## Mo thermal ALD process MoF5/HI/H2 on Mo(110), doses: 10 Pa for 2 s then 100 Pa for 10 s then 100 Pa for 10 s, with 5 s purges
a mean-field microkinetic model on r2SCAN+rVV10//rev-vdW-DF2 (worse than guessing on published processes) results
remark: this model missed its lab check; unlimited, CVD-like growth from an endless supply of gas; the outcome rests on a by-product's vapour pressure, which is very unsure
net Mo growth per cycle (200 °C): 0.75 atoms/nm²